## Hf2Sn3Se10 in C2/m, monoclinic
rev-vdW-DF2 results
calculated electronic band gap: 0.0 eV

## half-Heusler HfPtPb in F-43m
HSE06 results
remark: doubtful: two programs disagree under PBEsol
calculated direct gap Eg,dir: 1.605 eV